Simulation summary

Calculations on the (001) face of Pt5 Rh1 Ta6 in Immm (5.9 Å film) with r²SCAN yield a DOS within ~0.2 eV of E_F of 0.698 states/eV per atom. With HSE06+D3(BJ), we obtain for an atomically thin sheet of Mo1 S8 W3 in Pm (2 layers) (remark: doubtful) an ionization energy of 5.78 eV. With WC, we obtain for the (11-20) face of anti-CdCl2-type diyttrium carbide (10.7 Å film) a DOS within ~0.2 eV of E_F of 0.884 states/eV per atom. Calculations on Fe on the Co site (FeCo) (site 2 of 2) in Co6 Hf2 Si6 Zr1 in C2/m (1 in 12) with r²SCAN yield a DOS within ~0.4 eV of E_F of 0.471 states/eV per atom. With r²SCAN, we obtain for CoMg3In in P4/mmm a DOS within ~0.4 eV of E_F of 0.492 states/eV per atom. With r²SCAN, we obtain for the neutral S vacancy (VS) (site 1 of 2) in a sheet of Pt2 S1 Se3 (36-atom cell, from the pure elements) a formation energy of 2.11 eV. Calculations on an atomically thin sheet of In2 S2 Se1 in R-3m (1 layer) with r2SCAN+D4 yield a conduction band minimum below the vacuum level of 5.81 eV. With r2SCAN+D3(BJ), we obtain for the (100) face of Al3 Ga2 Mg2 in C2/m (9.5 Å film) an electron work function of 4.08 eV. With LDA, we obtain for As1 Ca1 Pt1 in P-6m2 a DOS within ~0.2 eV of E_F of 0.458 states/eV per atom and a ⟨v_F⟩ of 6.023 10⁵ m/s. With GGA-PBEsol, we obtain for a neutral B interstitial in Zr7TiN8 in P4/mmm (32-atom cell, from the pure elements) a formation energy of 3.48 eV. With r2SCAN+D3(BJ)-ATM, we obtain for the (010) face of Al1 N2 Y1 in Pna21 (3.5 Å film) an ionization energy of 3.65 eV. Calculations on the (100) face of Al1 Ca1 Cu1 in I4/mmm (8.6 Å film) with GGA-PBEsol yield an average distance from each atom to its closest neighbor of 2.639 Å, a slab thickness between the outermost nuclei of 6.452 Å and a minimum nearest-neighbour distance of 2.393 Å. Calculations on Ba1 Cu1 Ir1 in C2/m with HSE (remark: doubtful: it includes the strain energy of another functional's geometry) yield a formation energy from the elements of -0.09 eV per atom. Calculations on the (010) face of Bi1 In1 Te1 in Pnma (8.9 Å film) with r²SCAN yield a computed bandgap of 0.41 eV. Calculations on an atomically thin sheet of antimony trisulfide in P21/m (3 layers) with r2SCAN+D3(BJ) yield an energy of cleavage of 0.41 J m-2. Calculations on Al1 Nb6 W1 in Pm-3 with r2SCAN+D3(BJ) yield a DOS within ~0.4 eV of E_F of 0.777 states/eV per atom. Calculations on the (11-20) face of Cu1 Fe1 Sb1 in R3m (8.1 Å film) with HSE (remark: doubtful: it includes the strain energy of another functional's geometry) yield a surface energy σ of 0.87 J m-2. Calculations on Br1 Ca3 Cl1 I1 P1 in Pmmm with rSCAN (remark: doubtful: it includes the strain energy of another functional's geometry) yield an energy of mixing ΔE_mix (reference states: Ca3PClBr2 and Ca3PClI2, both in space group P4/mmm) of 3.386 meV atom⁻¹. Calculations on a neutral Au antisite on the Sc site (AuSc) (next to 4 Au, 4 Pt and 6 Sc) in Au3 Pt1 Sc4 in Pmmm (32-atom cell, from the pure elements) with PET-OMat-S (machine-learned potential) yield a formation energy of 0.02 eV. With HISS+SOC, we obtain for the (001) surface of SrSnF6 in Fm-3m (4.4 Å film) a conduction band minimum below the vacuum level of 2.40 eV. Calculations on a neutral Sc antisite on the Zn site (ScZn) in Hf1 Sc1 Zn2 in P4/mmm (32-atom cell, from the pure elements) with GGA-PBEsol yield a formation energy of 1.72 eV. Calculations on HfTaMn2 in P4/mmm with GGA-PBEsol yield a DOS within ~0.4 eV of E_F of 0.850 states/eV per atom, a spin polarization near the Fermi level of -10.24 % and a largest on-site spin moment of 0.170 Bohr magnetons. Calculations on a sheet of TaMo4Se10 in P1 (1 layer) with r2SCAN+D3(BJ) yield a DOS within ~0.2 eV of E_F of 0.400 states/eV per atom. Calculations on Bi1 Pt2 Se3 in R-3m with rev-vdW-DF2 yield a DOS within ~0.4 eV of E_F of 0.440 states/eV per atom.